Simulation summary

rev-vdW-DF2//r2SCAN+rVV10 run on bare tungsten(110), reaction Hf(NEtMe)4 → Hf(NEtMe)3* + NEtMe* (Hf(NEtMe)4 = tetrakis(ethylmethylamido)hafnium) at a full inhibitor layer of butanethiol (bound by BuSH → C4H9S* + ½ H2; 6.1 per nm²), less one molecule per cell,, A = 1.48 nm² per cell (remark: not checked against measurements; from a constrained structure, not a true saddle; the reference layer relaxed to a lower form) finished: apparent barrier (transition state vs. separated reactants) = 6.85 eV, barrier height measured from the adsorbed state = 7.47 eV, transition-state energy difference between the inhibited and uninhibited surfaces (inhibited − uninhibited, each at its best site) = 9.55 eV
r2SCAN+rVV10 run on bare ruthenium(101̄0), reaction [C6H5N]H* + Hf(NMe2)4 → [C6H5N]Hf(NMe2)3* + HNMe2 (Hf(NMe2)4 = tetrakis(dimethylamido)hafnium) at a full inhibitor layer of aniline (bound by aniline → C6H6N* + ½ H2; 3.3 per nm²), A = 0.92 nm² per cell (remark: not checked against measurements; r2SCAN+rVV10's magnetism here may be an artefact) finished: apparent barrier (transition state vs. separated reactants) = 0.58 eV, reaction energy with the products still adsorbed, referenced to the separated reactants = -0.08 eV, net reaction energy with reactants and products at infinite separation = -0.48 eV
optB88-vdW//r2SCAN+rVV10 run on bare TiN(100), reaction Si2Cl6 → Si(SiCl3)Cl2* + Cl* at a full inhibitor layer of aniline (bound by aniline → C6H6N* + ½ H2; 4.5 per nm²), 1.78 nm² cell (remark: not checked against measurements; the top may be a constrained point on the way into the layer) finished: apparent barrier (transition state vs. separated reactants) = 1.43 eV, transition-state energy difference between the inhibited and uninhibited surfaces (inhibited − uninhibited, each at its best site) = 4.29 eV
r2SCAN+rVV10 run on bare cobalt(0001), reaction [C4H9O3P]H* + MoO2Cl2 → [C4H9O3P]MoOCl2(OH)* at a full inhibitor layer of butylphosphonic acid (bound by BuPO3H2 → PC4H10O3* + ½ H2; 5.4 per nm²), less one molecule per cell,, A = 1.47 nm² per cell (remark: not checked against measurements; the top may be a constrained point on the way into the layer) finished: apparent barrier (transition state vs. separated reactants) = -0.08 eV
optB88-vdW//r2SCAN+rVV10 run on Cu2O(100) with 5.6 bridging OH per nm² (a model of copper's native oxide), carrying the product of Mo(cht)(CO)3 → Mo(cht)(CO)2* + CO, reaction Mo(cht)(CO)2* + H2 → Mo(cht)(CO)(H2)* + CO, A = 1.43 nm² per cell (remark: not checked against measurements; an unconfirmed saddle) finished: apparent barrier (transition state vs. separated reactants) = 1.17 eV
ωB97M-V//r2SCAN+rVV10 run on OH-terminated monoclinic HfO₂(1̄11) (2.3 terminal and 2.3 bridging OH nm⁻²), reaction [C6H5N]H* + Hf(NMe2)4 → [C6H5N]Hf(NMe2)3* + HNMe2 (Hf(NMe2)4 = tetrakis(dimethylamido)hafnium) at a full inhibitor layer of aniline (bound by aniline + OH* → C6H6N* + H2O; 4.6 per nm²), less one molecule per cell,, A = 1.31 nm² per cell (remark: not checked against measurements; from a constrained structure, not a true saddle) finished: apparent barrier (transition state vs. separated reactants) = 3.09 eV, barrier height measured from the adsorbed state = 3.96 eV
rev-vdW-DF2//r2SCAN+rVV10 run on amorphous SiO₂ with a methylated surface, used as a model of SiOCH, having 2.8 Si-CH₃ and 1.4 OH per square nanometer, reaction O-H* + Co(iPr-amd)2 → O-Co(iPr-amd)* + HiPr-amd (Co(iPr-amd)2 = bis(N,N'-diisopropylacetamidinato)cobalt) at a full inhibitor layer of (dimethylamino)trimethylsilane (bound by SiMe3(NMe2) + H* → SiC3H9* + C2H7N; 0.7 per nm²), A = 1.45 nm² per cell (remark: not checked against measurements; from a constrained structure, not a true saddle; one patch of a glass that a learned potential made; the slab may have a lower form) finished: apparent barrier (transition state vs. separated reactants) = -0.21 eV, barrier height measured from the adsorbed state = 0.53 eV, transition-state energy difference between the inhibited and uninhibited surfaces (inhibited − uninhibited, each at its best site) = 0.53 eV
optB88-vdW//r2SCAN+rVV10 run on native-oxide model for ruthenium consisting of a disordered RuO₂ layer on Ru(0001) with 3.8 OH per square nanometre, reaction Ru(tmm)(CO)3 → Ru(tmm)(CO)2* + CO (Ru(tmm)(CO)3 = tricarbonyl(trimethylenemethane)ruthenium) at a full inhibitor layer of 3-hexyne (bound by hexyne → C6H10*; 0.6 per nm²), A = 1.57 nm² per cell (remark: not checked against measurements; a spectator ligand has slipped on or left its metal; from a constrained structure, not a true saddle; its electronic state is in doubt; one patch of a glass that a learned potential made; the true top may be higher) finished: apparent barrier (transition state vs. separated reactants) = 0.37 eV, transition-state energy difference between the inhibited and uninhibited surfaces (inhibited − uninhibited, each at its best site) = 0.07 eV
rev-vdW-DF2//r2SCAN+rVV10 run on amorphous Al₂O₃ with 7.2×10¹⁴ OH/cm², reaction O-[C3H9Si]* + WOCl4 → O-WOCl3* + [C3H9Si]Cl at a full inhibitor layer of (dimethylamino)trimethylsilane (bound by SiMe3(NMe2) + H* → SiC3H9* + C2H7N; 2.7 per nm²), less one molecule per cell,, A = 1.11 nm² per cell (remark: not checked against measurements; one patch of a glass that a learned potential made; the slab has a lower form) finished: apparent barrier (transition state vs. separated reactants) = 0.16 eV, barrier height measured from the adsorbed state = 1.27 eV, reaction energy with the products still adsorbed, referenced to the separated reactants = -1.20 eV, net reaction energy with reactants and products at infinite separation = -0.69 eV
rev-vdW-DF2//r2SCAN+rVV10 run on amorphous WO3 with 4.1 OH per nm² (a model of tungsten's native oxide), carrying the product of O-H* + Ru(EtCp)(NC4H4) → O-Ru(EtCp)* + pyrrole, reaction Ru(EtCp)* + H2 → RuH* + EtCpH, A = 1.46 nm² per cell (remark: not checked against measurements; a lower path may exist; one patch of a glass that a learned potential made; the reference surface relaxed to a lower form) finished: apparent barrier (transition state vs. separated reactants) = 0.95 eV
optB88-vdW//r2SCAN+rVV10 run on Mo(110) surface covered by half a monolayer of oxygen on triply coordinated sites in a (2×1) pattern, reaction MoCl5 → MoCl4* + Cl* at a full inhibitor layer of butanethiol (bound by BuSH → C4H9S* + ½ H2; 5.0 per nm²), less one molecule per cell,, A = 1.82 nm² per cell (remark: not checked against measurements; an unconfirmed saddle; the reference layer relaxed to a lower form) finished: apparent barrier (transition state vs. separated reactants) = -1.34 eV
rev-vdW-DF2//r2SCAN+rVV10 run on bare copper(111), reaction [C2H3O2]* + Hf(OiPr)4 → OiPr* + [C2H3O2]Hf(OiPr)3* (Hf(OiPr)4 = tetraisopropoxohafnium) at a full inhibitor layer of acetic acid (bound by AcOH → C2H3O2* + ½ H2; 6.7 per nm²), less one molecule per cell,, A = 1.48 nm² per cell (remark: not checked against measurements; an unconfirmed saddle) finished: apparent barrier (transition state vs. separated reactants) = 0.31 eV, barrier height measured from the adsorbed state = 1.02 eV
rev-vdW-DF2//r2SCAN+rVV10 run on bare platinum(111), reaction MoCl5 → MoCl4* + Cl* at a full inhibitor layer of butylphosphonic acid (bound by BuPO3H2 → PC4H10O3* + ½ H2; 4.8 per nm²), A = 1.67 nm² per cell (remark: not checked against measurements; the inhibitors move aside, over an unknown barrier; the top may be a constrained point on the way into the layer) finished: apparent barrier (transition state vs. separated reactants) = 2.00 eV, transition-state energy difference between the inhibited and uninhibited surfaces (inhibited − uninhibited, each at its best site) = 4.36 eV
r2SCAN+rVV10 run on amorphous Si2N2O with 1.7 NH2, 3.4 OH and 3.4 NH per nm², reaction O-[C3H9Si]* + Ru(EtCp)2 → O-Ru(EtCp)* + [C3H9Si]EtCp (Ru(EtCp)2 = bis(ethylcyclopentadienyl)ruthenium) at a full inhibitor layer of (dimethylamino)trimethylsilane (bound by SiMe3(NMe2) + H* → SiC3H9* + C2H7N; 2.5 per nm²), less one molecule per cell,, 1.18 nm² cell (remark: not checked against measurements; a higher saddle may lie on the way; from a constrained structure, not a true saddle; its edge-sharing tetrahedra may be unusually reactive; one patch of a glass that a learned potential made; the slab has a lower form) finished: apparent barrier (transition state vs. separated reactants) = 3.37 eV, barrier height measured from the adsorbed state = 4.15 eV
optB88-vdW//r2SCAN+rVV10 run on wurtzite CoO(0001) with 5.7 bridging OH per nm² (a model of cobalt's native oxide), reaction HfCp(NMe2)3 → Hf(C5H5)(NMe2)2* + NMe2* (HfCp(NMe2)3 = (cyclopentadienyl)tris(dimethylamido)hafnium), 1.40 nm² cell (remark: r2SCAN+rVV10 missed its lab check on barriers; a lower path may exist; this method nearly closes the oxide's gap) finished: apparent barrier (transition state vs. separated reactants) = -1.38 eV
rev-vdW-DF2//r2SCAN+rVV10 run on bare c-TaN(100) (distorted), reaction [C6H5N]H* + Hf(NMe2)4 → [C6H5N]Hf(NMe2)3* + HNMe2 (Hf(NMe2)4 = tetrakis(dimethylamido)hafnium) at a full inhibitor layer of aniline (bound by aniline → C6H6N* + ½ H2; 3.9 per nm²), A = 1.54 nm² per cell (remark: not checked against measurements; from a constrained structure, not a true saddle; its electronic state is in doubt; the ideal slab's distortion is peculiar to this cell) finished: apparent barrier (transition state vs. separated reactants) = 3.96 eV, barrier height measured from the adsorbed state = 4.61 eV
HSE06-D3(BJ)//r2SCAN+rVV10 run on Ge(100)-(2×1):H with one H per dimer atom, reaction Ge-H* + RuO4 → Ge-(RuO4·H)*, A = 1.28 nm² per cell (remark: r2SCAN+rVV10 missed its lab check on barriers; a lower path may exist; the path was followed in a higher electronic state) finished: apparent barrier (transition state vs. separated reactants) = -0.45 eV